reaction Ru(hfac)2(CO)2(g) + Al(CH3)3(g) → Ru(s) + Al(hfac)(CH3)2(g) + Hhfac(g) + 1/2 C2H4(g) + 2 CO(g), Hhfac: hexafluoroacetylacetone (enol), hfac: hexafluoroacetylacetonate
functional: ωB97M-V with measured sublimation enthalpies
remark: this method missed its lab check
reaction enthalpy at 298 K: -0.63 eV

Si2H6 decomposition (Si2H6* → 2 SiH3*) on Si-terminated tetragonal WSi2(112) predosed with 8.0 Cl per nm², surface cell area 1.24 nm²
functional: rev-vdW-DF2
remark: this method missed its lab check on clean surfaces' barriers; the surface itself rearranges; the layer has a lower arrangement that the search missed; may include a further rebuilding of the surface; no saddle, and the path may rise further
energy of the proposed path's top above the adsorbed reactant: 2.90 eV
energy of the proposed path's top above the separately adsorbed products: 2.75 eV

reaction CH3NH* → CH3* + NH* on Mo/Si-terminated tetragonal MoSi2(110)
functional: rev-vdW-DF2
C-N distance in the transition state (breaking bond): 1.91 Å
magnitude of the transition state's imaginary frequency (rigid slab): 619 cm-1
net Bader charge on the adsorbate in the transition state: -1.08 e
zero-point correction to the forward barrier: -0.13 eV

α-Al2O3 (R-3c), C on Al's site next to Zn on Al's site, charge +1, C1 symmetry, local vibrational mode: the highest of 3, mainly a stretch of O-C
functional: PBEsol at r2SCAN's lattice
remark: its lab check passed, but had no case like this
harmonic wavenumber: 1435 cm-1

amorphous Ga2O3 (a-Ga2O3), Ga atom (bonded to 4 O; to 5 O without the defect; 2.05 Å from the defect) at an O vacancy (charge 0; the missing O was bonded to 3 Ga; nearest metals Ga at 2.1 Å, Ga at 2.1 Å, Ga at 2.3 Å, Ga at 3.0 Å and Ga at 3.2 Å)
functional: LAK on r2SCAN geometries
remark: such values missed their lab check; a learned potential made the glass
quadrupole coupling C_Q of ⁷¹Ga: -14.9 MHz

gaseous Co(SiH3)(CO)⁺, doublet, rearranged, cation of: carbonyl(silyl)cobalt
functional: B2GP-PLYP-D3(BJ)//ωB97X-D3(BJ)
electronic energy of the quartet relative to the doublet: 0.25 eV

clean W(110), one impact of a neutral 50 eV Ar atom, 0° incidence, aimed 0.1 Å from the midpoint of the widest opening between the uppermost atoms, line of flight 1.57 Å from a top-layer W atom and 1.73 Å from a second top-layer W atom, T_slab = 0 K, at the force maximum on the projectile
functional: RPBE on r2SCAN geometries
remark: not checked against measurements; one trajectory, not a mean
potential energy (relative to the slab at rest and the projectile far away): 33.81 eV

ordered Ga0.25Al0.75P (P-43m, No. 215), Au at an interstitial site, chemically ordered alloy
functional: HSE06
remark: a lower state may be missing; a further charge may be stable; this method missed its lab check
highest stable charge: 1 e
lowest stable charge: -1 e